Calculated properties

When LaAl2Si2 (space group No. 123) is calculated with AM05 (remark: doubtful), the electronic density of states near the Fermi level (within about 0.2 eV) is 0.465 states/eV per atom.
When RuCo4Ni5 (space group P3m1) is calculated with DFT-PBEsol, the electronic density of states near the Fermi level (within about 0.2 eV) is 1.296 states/eV per atom, the DOS spin polarization near E_F is -58.97 % and the maximum site-projected spin moment is 1.731 Bohr magnetons.
We ran mBEEF on InBiAs2 (space group No. 160) and found that its electronic density of states near the Fermi level (within about 0.2 eV) is 0.496 states/eV per atom and its mean carrier speed at the Fermi energy is 6.184 10⁵ m/s.
When PdNiPt5Si2 (space group No. 119) ((001) biaxial strain, ε = -0.5%) is calculated with DFT-PBEsol, the electronic density of states near the Fermi level (within about 0.2 eV) is 0.661 states/eV per atom, the strain energy per atom is 0.439 meV/atom and the mean in-plane stress σ_∥ (positive = tensile) is -1.075 GPa.
We ran rev-vdW-DF2 on Cd2Al2O4Se (space group P-3m1) and found that its electronic density of states near the Fermi level (within about 0.2 eV) is 0.100 states/eV per atom.
When rock-salt gallium phosphide (space group No. 225) is calculated with hybrid DFT (HSE06), the electronic density of states near the Fermi level (within about 0.2 eV) is 0.466 states/eV per atom and the mean carrier speed at the Fermi energy is 8.664 10⁵ m/s.
When CoNi3GeSi3 (space group R3) (+1.5% biaxial strain in the (0001) plane) is calculated with r2SCAN+rVV10, the electronic density of states near the Fermi level (within about 0.2 eV) is 0.304 states/eV per atom, the strain energy per atom is 4.741 meV/atom and the mean in-plane stress σ_∥ (positive = tensile) is 4.462 GPa.
We ran WC on Ga4NiPdTi2 (space group No. 38) and found that its electronic density of states near the Fermi level (within about 0.2 eV) is 0.659 states/eV per atom.
When GeCSi6 (space group No. 35) is calculated with OFR2, the electronic density of states near the Fermi level (within about 0.2 eV) is 0.043 states/eV per atom.
When AlAuAg2Sc4 (space group No. 166) is calculated with DFT (r2SCAN), the electronic density of states near the Fermi level (within about 0.2 eV) is 0.706 states/eV per atom, the Hill shear modulus is 36.64 GPa, the modulus of elasticity (Hill average) is 97.21 GPa, the C11 is 154.2 GPa, the C12 is 72.15 GPa and the C13 is 54.07 GPa.
We ran DFT (r2SCAN) on Nb2WCo4Ni (space group Pmmm) and found that its electronic density of states near the Fermi level (within about 0.2 eV) is 0.831 states/eV per atom.
When Ca6Al2O (space group Fm-3m) is calculated with r2SCAN+D3(BJ)-ATM, the electronic density of states near the Fermi level (within about 0.2 eV) is 1.010 states/eV per atom.
We ran hybrid DFT (HSE06) on MoNb7 (space group No. 123) ((110) biaxial strain, ε = +1.5%) and found that its electronic density of states near the Fermi level (within about 0.2 eV) is 1.034 states/eV per atom and its mean in-plane stress σ_∥ (positive = tensile) is 2.430 GPa.
We ran DFT (r2SCAN) on PtSeTe (space group No. 186) and found that its electronic density of states near the Fermi level (within about 0.2 eV) is 0.548 states/eV per atom.
When CeCuPb (space group P63/mmc) is calculated with DFT (r2SCAN) (remark: doubtful: it relaxed to a cell whose proportions differ from the given one's by over 8%), the electronic density of states near the Fermi level (within about 0.2 eV) is 0.246 states/eV per atom, the DOS spin polarization near E_F is 53.92 % and the maximum site-projected spin moment is 1.036 Bohr magnetons.
We ran LAK on TiTaO4 (space group I-4m2) (+0.8% biaxial strain in the (001) plane) and found that its electronic density of states near the Fermi level (within about 0.2 eV) is 0.280 states/eV per atom, its DOS spin polarization near E_F is 76.10 % and its maximum site-projected spin moment is 0.707 Bohr magnetons.
When MnLaSb2 (space group No. 129) is calculated with hybrid DFT (HSE06), the electronic density of states near the Fermi level (within about 0.2 eV) is 0.438 states/eV per atom, the DOS spin polarization near E_F is 14.54 % and the maximum site-projected spin moment is 4.160 Bohr magnetons.
We ran v2-sregTM on Mo4SiC2P (space group No. 187) and found that its electronic density of states near the Fermi level (within about 0.2 eV) is 0.636 states/eV per atom.
We ran DFT-PBEsol on Ba2IrPdO6 (space group Fm-3m) (on the lattice of Ba2IrNiO6) (remark: doubtful: the cells may be in different spin or electronic states, so their differences needn't come from the stated change) and found that its electronic density of states near the Fermi level (within about 0.2 eV) is 1.177 states/eV per atom, its Hill shear modulus is 45.90 GPa, its modulus of elasticity (Hill average) is 127.2 GPa, its C11 is 240.3 GPa, its C12 is 157.8 GPa and its C44 is 49.26 GPa.
We ran WC on Al3Cu2Ru (space group No. 164) and found that its electronic density of states near the Fermi level (within about 0.2 eV) is 0.308 states/eV per atom.
We ran DFT (r2SCAN) on TiSb3P (space group No. 6) and found that its electronic density of states near the Fermi level (within about 0.2 eV) is 0.576 states/eV per atom.
When WRh3 (space group P63/mmc) is calculated with DFT (r2SCAN), the electronic density of states near the Fermi level (within about 0.2 eV) is 0.727 states/eV per atom, the Hill shear modulus is 149.3 GPa, the modulus of elasticity (Hill average) is 386.3 GPa, the C11 is 514.6 GPa, the C12 is 189.9 GPa and the C13 is 211.7 GPa.
When RePd5 (space group Cmmm) (-1.2% biaxial strain in the (001) plane) is calculated with r2SCAN+SOC, the electronic density of states near the Fermi level (within about 0.2 eV) is 0.869 states/eV per atom, the strain energy per atom is 3.948 meV/atom and the mean in-plane stress σ_∥ (positive = tensile) is -3.584 GPa.
When tin ditelluride (space group No. 58) is calculated with DFT (LDA), the electronic density of states near the Fermi level (within about 0.2 eV) is 0.390 states/eV per atom.
We ran AM05 on Sc2TaCo (space group Imm2) and found that its electronic density of states near the Fermi level (within about 0.2 eV) is 0.927 states/eV per atom and its mean carrier speed at the Fermi energy is 2.516 10⁵ m/s.
When Cd4Pd2GaAl (space group P-6m2) (+2.4% biaxial strain in the (0001) plane, other dimensions held) is calculated with DFT (r2SCAN), the electronic density of states near the Fermi level (within about 0.2 eV) is 0.234 states/eV per atom and the mean in-plane stress σ_∥ (positive = tensile) is 5.264 GPa.
When NiFeSi (space group No. 194) is calculated with DFT-PBEsol, the electronic density of states near the Fermi level (within about 0.2 eV) is 1.040 states/eV per atom, the DOS spin polarization near E_F is -50.75 %, the Hill shear modulus is 63.34 GPa, the modulus of elasticity (Hill average) is 172.5 GPa, the C11 is 307.8 GPa and the C12 is 226.7 GPa.
We ran OFR2 on Pb3Ge7 (space group No. 119) and found that its electronic density of states near the Fermi level (within about 0.2 eV) is 0.413 states/eV per atom.
We ran MS0 on AgPd5AlGa (space group I4mm) and found that its electronic density of states near the Fermi level (within about 0.2 eV) is 0.363 states/eV per atom.
When ZnHf8 (space group No. 139) (P = 2 GPa) is calculated with DFT-PBEsol, the electronic density of states near the Fermi level (within about 0.2 eV) is 1.017 states/eV per atom.
We ran DFT (r2SCAN) on Cr2TaTiN4 (space group No. 25) (P = 4.5 GPa) (remark: doubtful) and found that its electronic density of states near the Fermi level (within about 0.2 eV) is 0.398 states/eV per atom, its DOS spin polarization near E_F is 5.52 % and its maximum site-projected spin moment is 2.627 Bohr magnetons.
When ordered ScZn2.5Cd0.5 (space group No. 38) is calculated with WC, the electronic density of states near the Fermi level (within about 0.2 eV) is 0.480 states/eV per atom.